First-principles data

r²SCAN gives Cr6C3N (space group C2/m) a Cr–N nearest-neighbor distance of 1.95 Å and a Cr–C nearest-neighbor distance of 1.97 Å.
r²SCAN gives NaGa2VO6 (space group C2/c) a conduction-band effective mass at 13° from the a axis of 2.5 m_0, a m_e*[010] of 2.5 m_0 and an electron m* at 13° relative to the a–b plane normal of 3.4 m_0.